Compound  Space group  System  Method  Remark  Result
Mn4Pt2CuAu  C222, No. 21  -  HSE06  -  E_f -0.54 eV per atom
In3AuO6  P-1, No. 2  under 2 GPa  SevenNet-0+D3(BJ) (machine-learned potential)  -  volume per atom 12.4 A^3/atom
MgMnZn  P4/nmm  -  PBEsol  -  volume per atom 14.5 A^3/atom
Ni3Ag3Sn2  P4mm, No. 99  -  PET-OMat-S (machine-learned potential)  doubtful: it relaxed to a cell whose proportions differ from the given one's by over 8%; without LO-TO splitting  highest phonon wavenumber at q = 0 (without LO–TO splitting) 207 cm⁻¹
Cu3Pd3In2SnSb  Pm, No. 6  +1.5% (001) biaxial strain, out-of-plane dimension fixed  r²SCAN  -  electronic DOS in a window of about ±0.2 eV centered on the Fermi energy 0.278 states/eV per atom; mean in-plane stress σ∥ (positive = tensile) 3.516 GPa
Na2CO3  P21/m  -  r²SCAN  -  calculated smallest direct gap 5.000 eV
Ag2MoBr6  R-3, No. 148  -  PBEsol+DMFT  -  maximum PM-phase persistent d-shell moment 2.152 μ_B; largest equal-time local magnetic moment of any d shell 2.597 μ_B
Ag2CdSiS2Se2  C2, No. 5  (001) biaxial strain, ε = -1.6%  mBJ  -  calculated band-gap energy 1.77 eV
HfSi3C4  Amm2  Imm2 order with 42% unlike pairs  r²SCAN  -  median optical excitation energy 5.955 eV; ΔE vs. Amm2 order -0.001 meV atom⁻¹
TiW6Al  R-3m  -  PBEsol  -  volume per atom 15.4 A^3/atom
RbLiMoO4  P31c  -  HSE06  -  D_calc 3.244 g/cm^3; mean nearest-neighbour distance 1.950 Å; cell parameter a 5.580 Å; c-axis length 9.583 Å; mean Mo-site bond distance (CN = 4) 1.757 Å
MnTiCl6  R-3  -  r²SCAN  -  onset of the high-absorption region (α ≥ 10/μm) 1.650 eV; reflectance (589 nm) 14.59 %; refractive index n (λ = 589 nm) 2.175; 589 nm extinction coefficient 0.324; refractive index n (λ = 193 nm) 1.715; 193 nm extinction coefficient 0.810
CaZnOS  P6_3mc, No. 186  -  RPA@r2SCAN  doubtful: it includes the strain energy of another functional's geometry  E_f -2.15 eV per atom
SrTiH4  R-3m  at 8 GPa  PBEsol  -  softest optical mode frequency at q = 0 (negative if unstable) 128.6 cm⁻¹
CdCo7O8  P3m1  -  PBEsol  not the ground state  volume per atom 11.4 A^3/atom
Nb3Cr2Mo4  P-3m1  -  MACE-MPA-0 (machine-learned potential)  -  c44 110.8 GPa; νH 0.376; polycrystalline P-wave velocity 6.323 km s⁻¹; transverse wave speed cT in a polycrystalline solid 2.821 km s⁻¹; Debye temperature derived from elastic moduli 378.9 K
CaInGaTe4  I-4, No. 82  -  HSE06  -  calculated smallest direct gap 1.448 eV
cubic perovskite KYbF3  Pm-3m  -  HSE06  -  me* 0.53 mₑ
KLiTeBr4Cl2  C2, No. 5  -  LDA  doubtful  harmonic average of the effective mass of holes over crystal directions 5.520 mₑ
Fe4CoMn4  I4/mmm, No. 139  -  SevenNet-l3i5 (machine-learned potential)  -  c44 177.6 GPa; νH 0.308; polycrystalline P-wave velocity 6.853 km s⁻¹; transverse wave speed cT in a polycrystalline solid 3.612 km s⁻¹; Debye temperature derived from elastic moduli 541.9 K
Sr3Y2Cu2O5Se2  I4/mmm, No. 139  -  SevenNet-l3i5 (machine-learned potential)  without LO-TO splitting  highest phonon wavenumber at q = 0 (without LO–TO splitting) 645 cm⁻¹
ordered VS0.25Se1.5Te0.25  Cm, No. 8  -  r2SCAN+D3(BJ)  -  net spin moment 0.33 μB/atom
Li3Mg  Fm-3m  -  PBEsol  -  volume per atom 20.0 A^3/atom
Cu2ZnSiS2Se2  Fmm2, No. 42  under 8 GPa  r²SCAN  -  harmonic average of the effective mass of holes over crystal directions 0.473 mₑ
SnClI  Pnma, No. 62  -  optB88-vdW  doubtful  harmonic average of the effective mass of holes over crystal directions 0.709 mₑ
Mg2V3O8  C2/m, No. 12  -  WC  -  electronic DOS in a window of about ±0.4 eV centered on the Fermi energy 0.274 states/eV per atom; spin polarisation in the vicinity of the Fermi level 52.28 %; maximum local spin moment 0.757 μ_B
TiSi2-type TiGe2  -  [100] axis strained uniaxially by +3%  LDA  -  electronic DOS in a window of about ±0.2 eV centered on the Fermi energy 0.344 states/eV per atom; E_strain 9.133 meV atom⁻¹; stress along the uniaxial loading direction (positive for tension) 6.347 GPa
W6CoMn2Ni3  P4mm, No. 99  -  WC  -  electronic DOS in a window of about ±0.4 eV centered on the Fermi energy 0.882 states/eV per atom; spin polarisation in the vicinity of the Fermi level -9.05 %; maximum local spin moment 1.795 μ_B
Hf2Sn3S6Se4  P3m1  at 3 GPa  r2SCANh  -  calculated smallest direct gap 1.977 eV
Fe2TeS6  P4_2/mnm, No. 136  under 20 GPa  LDA  -  electronic DOS in a window of about ±0.4 eV centered on the Fermi energy 0.701 states/eV per atom; spin polarisation in the vicinity of the Fermi level -6.11 %; maximum local spin moment 0.775 μ_B
La4Ag2PbGa  R-3m, No. 166  -  PET-OMat-S (machine-learned potential)  -  E_f -0.45 eV per atom
CdHgOTe  P-4, No. 81  (001) biaxial strain, ε = -1.5%  r²SCAN  -  volume per atom 24.4 A^3/atom